- α-cristobalite SiO$_2$(101) slab terminated by 4.9 single Si–OH groups per nm² of surface, etch step (*NH)SiF(CH3)2 + HCl(g) → *NH2 + SiClF(CH3)2(g) (HCl breaking the last Si-N back bond), 1.63 nm² cell: rev-vdW-DF2//r²SCAN+rVV10 (remark: r2SCAN+rVV10 missed its lab check on barriers; a higher saddle may lie on the way; the saddle covers only a later part of the step) activation barrier (from the adsorbed state) 0.70 eV, transition-state energy (relative to the separated reactants) 0.10 eV